First-principles data

Compound, Symmetry, System, Theory, Electron effective mass m* [m_0]
Li3PO4, I-42m, -, r2SCAN+D4, 0.62
Ba₂GeS₃, No. 15, -, DFT (LDA), 0.57
LuSb₂O₄Cl, No. 123, -, DFT-PBEsol, 0.25
SrGeTe₂, No. 123, cell parameters taken from CaGeTe₂, DFT-r2SCAN, 0.09